Simulation summary

Formula; Space group; Case; Method; Result; experiment
MgGeCS; Pmm2, no. 25; -; r²SCAN; "lattice parameter a 3.345 Å; length of lattice vector b 3.635 Å; cell length c 5.496 Å"; -
Fe3Co2Ni3; P-4m2; Zn substituting for Ni (site 1 of 3), 16.7% Zn; PBEsol; "lattice parameter a 3.481 Å; cell length c 7.169 Å; mean dopant–neighbour distance over the 12 closest atoms 2.512 Å; relative variation of the volume per atom 1.435 %"; -
Mg6CuSb; Amm2, no. 38; -; r²SCAN; "lattice parameter a 4.925 Å; length of lattice vector b 6.135 Å; cell length c 11.26 Å"; -
FeNi; R-3m, no. 166; -; PBEsol; "lattice parameter a 2.471 Å; cell length c 12.21 Å"; -
TiO2; Pnma, no. 62; F on the O site (F_O) (3-fold site), with 12.5% fluorine; PBEsol; "lattice parameter a 5.975 Å; length of lattice vector b 3.826 Å; cell length c 8.924 Å; mean dopant–neighbour distance over the 3 closest atoms 2.026 Å; relative variation of the volume per atom 3.440 %"; -
WSiGe; Cmmm, no. 65; As on the Si site (As_Si), 1-in-12 replacement; LDA; "lattice parameter a 4.585 Å; length of lattice vector b 7.980 Å; cell length c 4.582 Å; mean dopant–neighbour distance over the 10 closest atoms 2.685 Å; relative variation of the volume per atom 0.654 %"; -
A15 Zr3Sn; -; W on the Zr site (W_Zr), 1-in-24 replacement; PBEsol; "lattice parameter a 5.547 Å; mean dopant–neighbour distance over the 14 closest atoms 3.174 Å; relative variation of the volume per atom -1.109 %"; -
CuPt-ordered InGaAs2; R3m; -; PBE; "lattice parameter a 4.222 Å; cell length c 20.75 Å"; -
CaCl2; P-3m1, no. 164; -; PBE+D3(BJ); "lattice parameter a 4.078 Å; cell length c 5.733 Å; volumetric mass density 2.232 g/cm³; mean NN distance 2.741 Å; Ca–neighbour distance averaged over the 6 closest atoms 2.741 Å"; CaCl2 (hydrophilite, Pnnm): density 2.15 g/cm³
TiRhCoAl; P4mm, no. 99; -; PBEsol; "lattice parameter a 2.996 Å; cell length c 5.767 Å; volumetric mass density 7.593 g/cm³; mean NN distance 2.532 Å; shortest nearest-neighbor distance 2.499 Å"; -
ordered Ga0.5Al0.5P0.875As0.125; P3m1, no. 156; Ge on the P site (Ge_P) (site 3 of 7), with 14.3% germanium; PBEsol; "lattice parameter a 3.865 Å; cell length c 25.89 Å; mean dopant–neighbour distance over the 4 closest atoms 2.485 Å; relative variation of the volume per atom 1.625 %"; -
CoNiSi4; P4/mmm, no. 123; -; PBE; "lattice parameter a 3.821 Å; cell length c 5.374 Å; volumetric mass density 4.867 g/cm³; mean NN distance 2.328 Å; shortest nearest-neighbor distance 2.323 Å"; -
ordered In0.5Al0.5P0.5As0.5; Pmm2, no. 25; Ga on the Al site (Ga_Al) (site 1 of 3), 1-in-6 replacement; PBEsol; "lattice parameter a 4.073 Å; length of lattice vector b 4.084 Å; cell length c 17.32 Å; mean dopant–neighbour distance over the 4 closest atoms 2.405 Å; relative variation of the volume per atom -0.047 %"; -
In2AlAsSb2; P3m1; Zn substituting for In (next to 1 As and 3 Sb), 1 in 8; PBE; "lattice parameter a 4.443 Å; cell length c 11.01 Å; mean dopant–neighbour distance over the 4 closest atoms 2.610 Å; relative variation of the volume per atom -2.201 %"; -
SnO2; -; nanosheet; r²SCAN; "lattice parameter a 3.196 Å; distance between the outermost atomic planes 1.988 Å"; -
InAlN2; P3m1; -; PBE; "lattice parameter a 3.342 Å; cell length c 16.46 Å"; -